When atomic I adsorbed on Si-terminated tetragonal MoSi2(112) precovered with 19.4 Mo per nm² (1.24 nm² cell) is calculated with rev-vdW-DF2 (remark: the surface itself rearranges; the layer rearranges into a lower form than its reference), the net Bader charge on the adsorbate is -0.45 e, the work function change on adsorption is 0.12 eV and the highest harmonic wavenumber of the adsorbate is 121 cm-1. When the electron-impact fragmentation of SiCl₂(OH₂) gas into the cation SiCl(OH₂)⁺ and the atomic anion Cl⁻ is calculated with CCSD(T)//ωB97X-D3(BJ) (remark: not checked against measurements), the thermochemical threshold energy at 0 K is 7.13 eV. We ran r2SCAN on interstitial Cu in β-Ga2O3 [C2/m] (charge +1) and found that its distance from Cu to O (the 2 nearest O) is 1.80 Å, its stretching force constant between Cu and O (the 2 nearest O) is 18.1 eV/Å², its distance from Cu to Ga (the 2 nearest Ga) is 2.43 Å and its stretching force constant between Cu and Ga (the 2 nearest Ga) is 3.9 eV/Å². When bis(2,4-dimethylpentadienyl)ruthenium adsorbed on a full inhibitor layer of acetic acid (bound by AcOH + NH2* → C2H3O2* + NH3; 4.3 per nm²), less one molecule per cell, on a-Si₃N₄ with an areal density of 4.3 per nm² for NH₂ and 4.3 per nm² for NH (1.16 nm² cell) is calculated with transition-state theory on rev-vdW-DF2//r²SCAN+rVV10 (remark: not checked against measurements; one patch of a glass that a learned potential made; the slab has a lower form; with estimated vibrations), the log10 of the rate constant of molecular desorption in s⁻¹ (150 °C) is 11.8. We ran LAK on r²SCAN geometries on an O atom (bonded to 3 Zn; to 4 Zn without the defect; 3.41 Å from the defect) at an O vacancy (charge +2; the missing O was bonded to 1 Ga and 3 Zn; nearest metals Ga at 2.1 Å, Zn at 2.2 Å, Zn at 2.4 Å, Zn at 3.1 Å and Zn at 3.1 Å) in amorphous Ga-Zn oxide (Ga:Zn = 1:2) (remark: such values missed their lab check; a learned potential made the glass; the sign means little, as η is near 1) and found that its quadrupole coupling C_Q of ¹⁷O is -3.53 MHz. We ran transition-state theory on rev-vdW-DF2//r²SCAN+rVV10 on the reaction Ru(tmm)(CO)3 → Ru(tmm)(CO)2* + CO* (Ru(tmm)(CO)3 = tricarbonyl(trimethylenemethane)ruthenium) at a full inhibitor layer of aniline (bound by aniline → C6H6N* + ½ H2; 4.5 per nm²), less one molecule per cell, on bare TiN(100) (1.78 nm² cell, gas at 10 Pa) (remark: not checked against measurements; from a constrained structure, not a true saddle; with estimated vibrations) and found that its Arrhenius activation energy of the reaction from the adsorbed state (250 °C) is 0.83 eV, its log10 of the rate constant of the reaction from the adsorbed state in s⁻¹ (250 °C) is 5.1, its log10 of the reverse rate constant in s⁻¹ (250 °C) is 8.8 and its log10 of the forward rate per site in s⁻¹, ignoring the reverse reaction (250 °C) is -8.5. When one HCl molecule in OSG (SiCOH) with two methyl groups per three Si atoms (modeled as Si₂₇C₁₈O₄₅H₅₄) (at one cell's bottleneck, centred 1.39 Å from the nearest atom of the undisturbed glass, closest contact H to O 1.99 Å) is calculated with r²SCAN on r²SCAN+rVV10 geometries (remark: not checked against measurements; the glass is a bond-switching model), the barrier to permeation (highest point of the easiest path through the glass, relative to the free gas) is 0.70 eV and the barrier to diffusion (highest point of the easiest path through the glass, relative to the lowest site) is 0.88 eV. We ran PBEsol (partly with r²SCAN force constants) + T-matrix and Boltzmann transport on interstitial B in bixbyite In2O3 [Ia-3] (charge +3, no free-carrier scattering) (remark: the same calculation in r2SCAN missed its lab check on dopants that give free carriers; the defect's scattering is probably a little low; rough, as it's largely extrapolated to long waves) and found that its lattice thermal conductivity at 300 K (1e21 defects/cm³) is 4.77 W/(m K).